DFT results

Heusler Rh₂MnSn (space group Fm3̄m, no. 225), (110) facet / PET-MAD, on structures that it relaxed and DFT didn't (remark: on (110)) / barrier to splitting gaseous H2 by a learned potential, which relaxed the structures 0.00 eV